First-principles data

cubic CuNbF₆(111) surface in Fm3̄m, No. 225, outermost layer half a layer of Cu, subsurface 3 F, from the bulk band edges | HSE06 | ionization potential: 5.93 eV
tetragonal PtSnO₄(211) surface in I4₁md, No. 109, outermost layer O, subsurface Pt, O, O and Sn, from the bulk band edges | HSE06 | ionization potential: 7.42 eV